Simulation summary

compound; case; functional; remark; average initial-state O 1s core-level binding energy shift relative to the same atoms in the defect-free structure [eV]
amorphous InGaZnO4; "12 O atoms (those within 4 Å of the defect) at an O vacancy (charge 0; the missing O was bonded to 3 In and 1 Ga; nearest metals In at 1.8 Å, In at 2.0 Å, In at 2.2 Å, Ga at 2.4 Å and Ga at 3.3 Å)"; r2SCAN meta-GGA; "not checked against measurements; a learned potential made the glass"; 0.09